First-principles data

Crystal  System  Theory  Remark  log10(k/s⁻¹) from the adsorbed state at 250 °C
amorphous SiO2 surface with an OH density of 4.1 nm⁻²  reaction O-[C3H9Si]* + Ru(EtCp)2 → O-Ru(EtCp)* + [C3H9Si]EtCp (Ru(EtCp)2 = bis(ethylcyclopentadienyl)ruthenium) at a full inhibitor layer of (diethylamino)trimethylsilane (bound by SiMe3(NEt2) + H* → SiC3H9* + C4H11N; 2.8 per nm²), less one molecule per cell,, cell footprint 1.45 nm², gas pressure set to 10 Pa  transition-state theory on optB88-vdW//r2SCAN+rVV10  not checked against measurements; a higher saddle may lie on the way; from a constrained structure, not a true saddle; one patch of a glass that a learned potential made; the slab has a lower form; with estimated vibrations  -26.7